Simulation summary

At the PBE0@PBE level, rhombohedral MoS2 (external pressure of 1 GPa) shows a calculated lowest direct band-gap energy E_dir of 2.963 eV.

At the HSE06@PBE level, NaAgClBr (R3m) shows a calculated lowest direct band-gap energy E_dir of 3.722 eV.